Simulation summary

r2SCAN+rVV10//rev-vdW-DF2 predicts that Ru(EtCp)2 adsorbed on Ru(0001) precovered with 10.1 H per nm² (A = 1.59 nm²) (remark: the same calculation in rev-vdW-DF2 missed its lab check on clean surfaces; the search may have missed a lower arrangement of the layer) has an energy of adsorption (negative = exothermic) of -1.61 eV and an adsorption energy relative to that on the clean surface (positive = destabilized) of 0.22 eV. rev-vdW-DF2 gives adsorbed CH3CH2C on Al-terminated Al3Ti(110) a shortest C-Al distance (adsorbate C, surface Al) of 2.00 angstrom, a shortest C-Ti distance (adsorbate C, surface Ti) of 2.07 angstrom, a length of the C–C bond in the adsorbed state of 1.53 angstrom and a longest carbon-hydrogen bond length in the adsorbate of 1.11 angstrom. PBEsol on r2SCAN+rVV10 geometries gives N-substituted SrTiO3 perovskite (2 N replacing O, 1 O vacancy, 4-f.u. cell) (lowest-energy configuration found, zero stress, space group P1, pseudocubic axes with a ≤ b ≤ c) (remark: this method missed its lab check) a high-frequency dielectric constant along a of 5.98, an ε∞ (E ∥ b) of 6.36 and an ε∞ along c of 6.20. harmonic transition-state theory on r2SCAN+rVV10//rev-vdW-DF2 predicts that H2O(ads) → OH(ads) + H(ads) on Si-terminated C54-phase TiSi2(111) (remark: the same calculation in rev-vdW-DF2 missed its lab check on barriers) has a decadic logarithm of the forward rate coefficient in s⁻¹ at 200 °C of 7.1, a decadic logarithm of the forward rate coefficient in s⁻¹ at 300 °C of 8.0, a decadic logarithm of the forward rate coefficient in s⁻¹ at 400 °C of 8.6, a log₁₀(k_−1/s⁻¹), reverse step, per site with θ = 1 for each reacting adsorbate, T = 300 °C of 1.1 and a log₁₀ of the surface reaction probability per collision from the gas phase at 300 °C of -4.1. PBEsol ΔSCF on r2SCAN+rVV10 geometries predicts that a Cl atom (bonded to Ge of the surface) of the adsorbed product of the step MoO2Cl2 → MoO2Cl* + Cl* on clean Ge(100)-p(2×2) with buckled dimers (areal coverage of 0.78 per square nanometer) (remark: not checked against measurements; the product may have lower forms) has a Cl 2p3/2 binding energy shift relative to Cl bonded to Mo in gas-phase MoO2Cl2 of -3.58 eV. RPBE + harmonic transition-state theory on rescaled r2SCAN geometries and vibrations gives an extra H atom in amorphous Ta36Si14N50 (mean over cells, no tunneling) (remark: not checked against measurements; a cell of the glass isn't fully settled; for H in metallic glasses such barriers are mostly above the measured ones; a learned potential made the glass; may be off by several orders of magnitude) a decimal logarithm of diffusivity D in m²·s⁻¹ at T = 25 °C of -32.2, a decimal logarithm of diffusivity D in m²·s⁻¹ at T = 100 °C of -26.9 and a decimal logarithm of diffusivity D in m²·s⁻¹ at T = 400 °C of -17.7. HISS predicts that an N dangling bond (backed by three Ga) with added H near the interface of SiO2 on the polar faces of Al0.25Ga0.75N (1.1 Å deep in Al0.25Ga0.75N, interface 2, N-face (000-1) Al0.25Ga0.75N/SiO2) (remark: one site in one model; shallow levels aren't counted; a lower structure may be missing) has a charge state stable throughout the band gap of Al0.25Ga0.75N of 0.00 e. ωB97M-V//ωB97X-D3(BJ) predicts that the NbF5·(CH3)3CNH2 adduct preceding gas-phase protolysis to Nb((CH3)3CNH)F4 and HF (singlet state) (remark: not checked against measurements) has an enthalpy relative to the separated reactants at 298 K of -131.5 kJ mol⁻¹.